Simulation summary

Compound & System & Functional & Remark & Zr 3d5/2 BE (vs. E_vac of the adsorbate-free surface, one-point calibration to experiment) [eV] \\
\hline
(-111)-oriented monoclinic ZrO2 after surface hydroxylation (4.5 × 10¹⁴ OH/cm² in bridging sites) & surface Zr atom (bonded to 6 O, and to Cl of the adsorbate; 1.6 Å below the adsorbate-free surface's top heavy atom; one of 2 alike) beside intact adsorbed BCl3, θ = 0.75 nm⁻² & PBEsol ΔSCF on r2SCAN+rVV10 geometries & its lab check passed, but had no case like this; its calibration, in a metal, may not carry over; a bond of the surface opens; less sure for a transition metal in a compound & 185.97 \\